Simulation summary

compound, case, theory, remark, hafnium 4f7/2 core-electron binding energy shift (ΔCEBE) from the same level in the substrate [eV]
"hydroxylated monoclinic HfO2(-111), with 2.3 terminal OH and 2.3 bridging OH per nm²", "surface Hf atom (bonded to 6 O, and to Cl of the adsorbate; 1.8 Å below the adsorbate-free surface's top heavy atom; one of 2 alike) beside intact adsorbed SiMeCl3, coverage 0.76 per nm²", PBEsol ΔSCF on r²SCAN+rVV10 geometries, "its lab check passed, but had no case like this; at best metastable, as a reacted form is lower; less sure for a transition metal in a compound", 0.05